Computed values

formula & symmetry & system & method & mean atomic volume [Å³/atom] \\
\hline
rhombohedral indium monoselenide & R3m & under 1.5 GPa pressure & optB86b-vdW & 28.3 \\
InAlSb2 & P-4m2 & +1% uniaxial strain along [100] & PBEsol & 32.0 \\